## ordered AlSe0.5S0.5 in P-3m1, #164
MACE-MPA-0+D3(BJ) (machine-learned potential) results
remark: without LO-TO splitting
ω_max(Γ): 423 cm-1

## ordered CdSe0.5Te0.5 in P3m1, #156, uniaxial strain ε = -1% along [1-100]
bond-order (force field) results
mean atomic volume: 31 A^3/atom

## ordered Zr0.5Ti0.5SSe in P3m1, #156
MACE-MPA-0+D3(BJ) (machine-learned potential) results
lowest optical phonon frequency at Γ (imaginary shown as negative): 30.08 cm-1

## BaLaZr2O6 in Fm-3m, #225
SevenNet-0 (machine-learned potential) results
mean atomic volume: 15 A^3/atom

## ordered Cs0.5Li0.5TaO3 in Fm-3m, #225
DFT (PBE) results
remark: doubtful
hole effective mass (harmonic mean over directions): 1.538 m_0

## BaCaTi2O6 in I-42m, on the lattice of SrCaTi2O6
DFT-LDA results
remark: without LO-TO splitting
ω_max(Γ): 847 cm-1

## WMoO6, sheet
DFT (PBE) results
remark: doubtful
conduction band minimum below the vacuum level: 7.5 eV

## NiOCl, nanosheet
DFT (PBEsol) results
work function Φ: 5.8 eV